compound; case; functional; remark; anion vertical detachment energy [eV]
gaseous ZrCl(OMe)3; name: chlorotrimethoxozirconium; PBE0-D3(BJ)//ωB97X-D3(BJ); "not checked against measurements; the ion is at best metastable"; 1.43